Simulation summary

Within RPBE, a Pt adatom on Mo(100) (remark: the same calculation in r2SCAN+rVV10 missed its lab check on barriers) is found to have a hopping diffusion barrier E_hop along the lowest-barrier direction of 0.695 eV and a hopping barrier in the direction with the second-lowest diffusion barrier of 0.727 eV.

Within PBEsol on HSE06 geometries, Pb_Si in β-N₄Si₃ [P6₃/m] (charge -1, spin 1/2, about Cs symmetry, nucleus: Si with 4 N at 1.66 to 1.77 Å, 3.08 Å from the atom with the most spin, mean of 2 alike) (remark: this charge is never the stable one; the isotropic part lacks core polarization) is found to have a ²⁹Si isotropic hf coupling (A_xx + A_yy + A_zz)/3 of 3.17 MHz and an axial spin-dipolar term b of the ²⁹Si A-tensor (A∥ = a_iso + 2b) of -1.36 MHz.

the reaction Mo(N(CH3)2)4* → Mo(N(CH3)2)3* + N(CH3)2* on Si-terminated tetragonal MoSi2(112) precovered with 4.8 CH3 per nm² (simulation cell of 1.65 nm² in the surface plane) was studied in harmonic transition-state theory on RPBE//rev-vdW-DF2 (remark: the surface itself rearranges; the layer rearranges into a higher form than its reference, and a lower one may exist; DFT didn't follow the whole path; may be too fast, as any rise to the separated fragments isn't counted; the reactant is unbound in this method, so this means little), where its log₁₀ of the forward rate constant k_f (s⁻¹) at 200 °C equals -46.0, its log₁₀ of the forward rate constant k_f (s⁻¹) at 300 °C equals -36.4 and its log₁₀ of the forward rate constant k_f (s⁻¹) at 400 °C equals -29.6.

Within HISS, an O vacancy with added S near the interface of amorphous HfO2 on amorphous In2O3 (0.0 Å into the amorphous HfO2 from interface 1) (remark: one site in one model; a metastable level in HSE06; the glass itself may hold the carrier; the defect moves or rebonds away from this site; includes a wider rearrangement of the stack; an unsure charge correction; its depth differs with its charge; the same calculation in HSE06 missed its lab check) is found to have a +5/+4 CTL referenced to the VBM of amorphous In₂O₃ of 0.91 eV.

Within HSE06, the P_Si–Sn_Si complex in quartz (O₂Si) [P3₂21] (charge 0, spin 1/2, about C1 symmetry, nucleus: Sn with 4 O at 1.96 to 2.17 Å, part of the defect and with the most spin) (remark: the isotropic part lacks core polarization) is found to have an isotropic ¹¹⁹Sn hyperfine coupling constant A_iso of -16124 MHz and a ¹¹⁹Sn dipolar hyperfine coupling T (A∥ = a_iso + 2T) of -213 MHz.

Within r²SCAN+rVV10, a surface As atom (bonded to 2 Ga and In, and to Hf of the adsorbate; 0.5 Å below the adsorbate-free surface's top heavy atom) beside intact adsorbed HfCl4 on In₀.₅Ga₀.₅As(110) (clean surface) (surface coverage 0.69 nm⁻²) (remark: the alloy is an ordered stand-in) is found to have a shortest As-Ga bond distance of 2.47 Å, a longest As–Ga bond length of 2.51 Å, an internuclear distance of the arsenic-indium bond of 2.64 Å and an arsenic–hafnium bond distance to the adsorbate of 2.67 Å.

P_As in AlAs (neutral charge state) was studied in HSE06 (partly with r²SCAN force constants) + T-matrix (remark: not checked against measurements), where its lowest-lying phonon scattering resonance frequency, phase-shift derived, sharp or broad equals 4.4 THz.

tetragonal (P42/nmc) HfO2 with Ca on 3.12% of the cation sites and Ta on 6.25% of the cation sites (stress-free, one quasi-random Hf29Ta2CaO64 cell) was studied in PBEsol (remark: not checked against measurements; the tetragonal cell is distorted, and is tetragonal only on average), where its shortest pseudocubic lattice parameter equals 5.075 Å, its length of the middle pseudocubic axis equals 5.080 Å and its largest pseudocubic lattice parameter equals 5.127 Å.

An O atom (bonded to 2 In and 1 Zn; 1.53 Å from the defect) at interstitial H (charge +1; as a hydroxyl; nearest metals In at 2.6 Å, Zn at 2.6 Å, In at 2.6 Å, In at 2.7 Å and In at 3.2 Å) in a-In-Zn-O (cation ratio In:Zn = 1:1) was studied in r²SCAN (remark: not checked against measurements; a learned potential made the glass; without the cell's charged background, about 0.2 eV higher per unit of positive charge; with the core hole its sign may differ), where its initial-state ΔBE(O 1s) vs. the O mean in the defect-free film equals 0.39 eV and its initial-state contribution to the O 1s binding energy shift, referenced to the same atom with no defect present equals 0.32 eV.

Within PBEsol, a Sb adatom on W(110) (remark: the same calculation in r2SCAN+rVV10 missed its lab check on barriers) is found to have a hopping diffusion barrier E_hop along the lowest-barrier direction of 0.655 eV.

Within PBEsol, a single tungsten adatom on Ru(0001) whose surface layer is a quarter Au (remark: the same calculation in r2SCAN+rVV10 missed its lab check on metal adatoms; the added element's arrangement is assumed) is found to have an adatom binding energy relative to the free atom (negative = bound) of -7.749 eV.

Pd migration by the interstitial mechanism in Ti2AlC [P63/mmc] was studied in r²SCAN (remark: not checked against measurements), where its E_m in the (001) plane equals 0.49 eV, its upper bound on the migration barrier for three-dimensional diffusion equals 7.85 eV and its highest saddle-point energy along the Pd diffusion path relative to bulk Pd equals 0.22 eV.